Compound & Symmetry & experimental value & Method & Result \\
\hline
ZrSi2 & P21/m & ZrSi2 (Cmcm): Poisson's ratio = 0.22, Debye temperature = 678 K; ZrSi2 (orthorhombic, Cmcm): Young's modulus = 234.8 GPa & SevenNet-l3i5 (machine-learned potential) & G_Hill 68.98 GPa; Hill-averaged Young's modulus 175.3 GPa; polycrystalline Poisson's ratio ν (Hill average) 0.271; longitudinal wave speed c_L in a polycrystal 6.737 km/s; S-wave velocity of the polycrystalline material 3.776 km/s; Debye characteristic temperature from elastic data 487.9 K \\
Sc5CuZn4 & #123 & - & PET-MAD-S 1.6 (machine-learned potential) & G_Hill 41.51 GPa; Hill-averaged Young's modulus 104.6 GPa; C11 114.1 GPa; C12 51.65 GPa; C13 53.41 GPa; C33 109.9 GPa \\
MgRuAs & P-62m & - & PET-MAD-S 1.6 (machine-learned potential) & G_Hill 74.53 GPa; Hill-averaged Young's modulus 187.0 GPa; C11 247.9 GPa; C12 70.27 GPa; C13 78.63 GPa; C33 196.2 GPa \\
CePd2Al8 & #12 & - & PET-OMat-S (machine-learned potential) & G_Hill 47.84 GPa; Hill-averaged Young's modulus 122.4 GPa; polycrystalline Poisson's ratio ν (Hill average) 0.279; longitudinal wave speed c_L in a polycrystal 5.699 km/s; S-wave velocity of the polycrystalline material 3.153 km/s; Debye characteristic temperature from elastic data 400.2 K \\
Sc4HfTi3Ir6 & #8 & - & PET-MAD-S 1.6 (machine-learned potential) & G_Hill 62.86 GPa; Hill-averaged Young's modulus 164.2 GPa; highest zone-center phonon frequency of the computed cell 303.4 cm^-1; Sc2Hf2Ir3–Sc2Ti2Ir3 mixing energy (R-3m endmembers as reference) 7.054 meV per atom; polycrystalline Poisson's ratio ν (Hill average) 0.306; longitudinal wave speed c_L in a polycrystal 4.530 km/s \\
K3NaH4S4 & #1 & - & PET-OMAD-S (machine-learned potential) & G_Hill 2.69 GPa; Hill-averaged Young's modulus 7.31 GPa; highest zone-center phonon frequency of the computed cell 2581 cm^-1; KHS–NaHS mixing energy (Pmc21 endmembers as reference) 4.624 meV per atom; polycrystalline Poisson's ratio ν (Hill average) 0.358; longitudinal wave speed c_L in a polycrystal 2.991 km/s \\
Mg4Rh2PtAu & R-3m & - & MACE-MPA-0 (machine-learned potential) & G_Hill 42.31 GPa; Hill-averaged Young's modulus 112.4 GPa; C11 189.3 GPa; C12 78.85 GPa; C13 59.31 GPa; C33 204.2 GPa \\
magnesium boronitride & #123 & - & DFT (PBEsol) & G_Hill 51.13 GPa; Hill-averaged Young's modulus 134.2 GPa; C11 277.4 GPa; C12 21.74 GPa; C13 51.35 GPa \\
BaYLiSe3 & P21/m & - & DFT (PBEsol) & G_Hill 25.90 GPa; Hill-averaged Young's modulus 64.88 GPa; highest zone-center phonon frequency of the computed cell 403.2 cm^-1; polycrystalline Poisson's ratio ν (Hill average) 0.253; longitudinal wave speed c_L in a polycrystal 4.011 km/s; S-wave velocity of the polycrystalline material 2.308 km/s \\
MgNb2C & #8 & - & PET-OMAD-S (machine-learned potential) & G_Hill 70.28 GPa; Hill-averaged Young's modulus 175.2 GPa; polycrystalline Poisson's ratio ν (Hill average) 0.247; longitudinal wave speed c_L in a polycrystal 5.939 km/s; S-wave velocity of the polycrystalline material 3.443 km/s; Debye characteristic temperature from elastic data 455.7 K \\
MnCo3 & #187 & - & MEAM (force field) & G_Hill 71.26 GPa; Hill-averaged Young's modulus 189.4 GPa; C11 293.1 GPa; C12 137.7 GPa; C13 124.7 GPa; C33 298.3 GPa \\
Ta4NbV3W4Mo4 & #38 & - & PET-MAD-S 1.6 (machine-learned potential) & G_Hill 67.29 GPa; Hill-averaged Young's modulus 179.8 GPa; highest zone-center phonon frequency of the computed cell 245.2 cm^-1; TaNbWMo–TaVWMo mixing energy (Cmmm endmembers as reference) 8.999 meV per atom; polycrystalline Poisson's ratio ν (Hill average) 0.336; longitudinal wave speed c_L in a polycrystal 4.486 km/s \\
CaNi2Ga2 & #139 & - & MACE-MPA-0 (machine-learned potential) & G_Hill 27.97 GPa; Hill-averaged Young's modulus 74.44 GPa; C11 107.1 GPa; C12 38.76 GPa; C13 66.64 GPa; C33 110.5 GPa \\
Mg2AgPd3Zn2 & #69 & - & PET-OMat-S (machine-learned potential) & G_Hill 38.64 GPa; Hill-averaged Young's modulus 103.2 GPa; highest zone-center phonon frequency of the computed cell 284.7 cm^-1; MgAg2Zn–MgPd2Zn mixing energy (P4/mmm endmembers as reference) 10.19 meV per atom; polycrystalline Poisson's ratio ν (Hill average) 0.335; longitudinal wave speed c_L in a polycrystal 4.393 km/s \\
Ca4Zn2Cd2As3P & #6 & - & MACE-MPA-0 (machine-learned potential) & G_Hill 19.93 GPa; Hill-averaged Young's modulus 52.23 GPa; highest zone-center phonon frequency of the computed cell 218.1 cm^-1; Ca2ZnCdP2–Ca2ZnCdAs2 mixing energy (P2/m endmembers as reference) 4.832 meV per atom; polycrystalline Poisson's ratio ν (Hill average) 0.310; longitudinal wave speed c_L in a polycrystal 4.080 km/s \\
LiCu3ZrSe4 & #215 & - & SevenNet-0 (machine-learned potential) & G_Hill 14.97 GPa; Hill-averaged Young's modulus 40.32 GPa; C11 67.83 GPa; C12 31.99 GPa; C44 13.27 GPa; highest zone-center phonon frequency of the computed cell 314.9 cm^-1 \\